Computed values

HoP5 (P21/m)
functional: r2SCAN + SOC
remark: The undoped crystal's own electrons and holes change the coefficient by 10 μV/K or more up to 10¹⁹ per cm³ at 600 K and up to 10²⁰ at 900 K, and the second set's often at heavier doping and lower temperature too. Those values, of which some even have their sign reversed, hang on the gap, and on giving electrons and holes the same relaxation time. r2SCAN usually makes a gap too narrow. In the DFT code and without spin-orbit coupling, HSE06 gives these bands a gap of 0.67 eV
intrinsic carrier concentration ni at room temperature: 4e+16 per cm³
intrinsic carrier concentration ni at T = 600 K: 2.3e+18 per cm³
intrinsic carrier concentration ni at T = 900 K: 1.3e+19 per cm³

K3SiNO3F6 (P63/mmc, hexagonal), hole carriers
functional: HSE06 + SOC
remark: The holes are so heavy that they may hop rather than move in bands, which the calculation assumes
maximum power factor divided by relaxation time at room temperature: 6.4 ×10¹⁰ W/(m K² s)
maximum power factor divided by relaxation time at 600 K: 7.3 ×10¹⁰ W/(m K² s)
maximum power factor divided by relaxation time at 900 K: 6.2 ×10¹⁰ W/(m K² s)